Simulation summary

Within DFT-PBEsol, the (100) surface plane of In2Sn5 in Immm (5.0 Å film) (remark: doubtful: the cell's symmetry or starting geometry may have kept it from a lower structure) is found to have an extent of the slab's atomic coordinates along the surface normal of 3.259 Å.

Within DFT (r2SCAN), the (010) surface plane of Ag2H2F5 in Immm (9.6 Å film) is found to have an extent of the slab's atomic coordinates along the surface normal of 7.898 Å and a shortest interatomic distance of 0.968 Å.

The (110) surface plane of CsCl-type CsH in Pm-3m (7.9 Å film) was studied in DFT (r2SCAN), where its extent of the slab's atomic coordinates along the surface normal equals 5.364 Å and its shortest interatomic distance equals 3.209 Å.

The (010) surface of SrH2PbO2Br2 in Cm (6.0 Å film) was studied in DFT (r2SCAN), where its extent of the slab's atomic coordinates along the surface normal equals 5.742 Å and its shortest interatomic distance equals 0.961 Å.

Within hybrid DFT (HSE06), the (100) surface plane of K5H4F in Immm (5.9 Å film) is found to have an extent of the slab's atomic coordinates along the surface normal of 3.837 Å and a shortest interatomic distance of 2.576 Å.

Within DFT (r2SCAN), the (010) surface plane of laurionite-type BaHOCl (4.8 Å film) is found to have an extent of the slab's atomic coordinates along the surface normal of 3.998 Å and a shortest interatomic distance of 0.968 Å.

Within DFT (r2SCAN), the (010) surface plane of Cs2PbSbH in P21/m (9.3 Å film) is found to have an extent of the slab's atomic coordinates along the surface normal of 7.982 Å and a shortest interatomic distance of 1.928 Å.

The (100) surface plane of tetragonal KBH4 (11.6 Å film) was studied in hybrid DFT (HSE06), where its extent of the slab's atomic coordinates along the surface normal equals 11.25 Å and its shortest interatomic distance equals 1.222 Å.

Within DFT (r2SCAN), the (100) surface plane of NaSr3Sb2H in Immm (4.7 Å film) is found to have an extent of the slab's atomic coordinates along the surface normal of 6.879 Å and a shortest interatomic distance of 2.576 Å.

Within DFT-PBEsol, the (110) surface of La2H5 in I41/amd (3.9 Å film) is found to have an extent of the slab's atomic coordinates along the surface normal of 2.345 Å and a shortest interatomic distance of 2.281 Å.

Within DFT (r2SCAN), the (100) surface plane of Fe3PtNi3 in I4mm (3.8 Å film) (remark: doubtful: the cell's symmetry or starting geometry may have kept it from a lower structure) is found to have an extent of the slab's atomic coordinates along the surface normal of 3.557 Å.

Within DFT (r2SCAN), the (100) surface plane of NaCa3Bi2H in Immm (4.6 Å film) is found to have an extent of the slab's atomic coordinates along the surface normal of 3.622 Å and a shortest interatomic distance of 2.474 Å.

The (11-20) surface plane of BaAu3Si in R3m (10.1 Å film) was studied in DFT (r2SCAN) (remark: doubtful: the cells may differ in a second way, such as a distortion that only some of them made, so their differences needn't come from the stated change), where its extent of the slab's atomic coordinates along the surface normal equals 9.978 Å and its shortest interatomic distance equals 2.372 Å.

The (11-20) surface plane of CoAg3Al3 in R3m (4.3 Å film) was studied in DFT (r2SCAN), where its extent of the slab's atomic coordinates along the surface normal equals 2.872 Å and its shortest interatomic distance equals 2.162 Å.

Within DFT-PBEsol, the (010) surface plane of HNiOCl in R3m (4.9 Å film) is found to have an extent of the slab's atomic coordinates along the surface normal of 3.712 Å and a shortest interatomic distance of 0.982 Å.

Within DFT-PBEsol, the (001) surface plane of EuH2 in Pnma (10.4 Å film) is found to have an extent of the slab's atomic coordinates along the surface normal of 8.877 Å and a shortest interatomic distance of 2.272 Å.